DFT results

[rev-vdW-DF2] Li2AuSn in F-43m, +1.2% biaxial strain in the (111) plane: density of states within about 0.2 eV of the Fermi energy = 0.261 states/eV per atom, average vF = 10.35 10⁵ m/s, energy relative to the unstrained structure = 2.108 meV per atom, direction-averaged in-plane stress σip (positive for tension) = 1.557 GPa
[PBE] yttrium chloride, sheet, +1.5% biaxial strain in its plane: lowest ω_opt(Γ) (< 0 if imaginary) = 51.06 cm^-1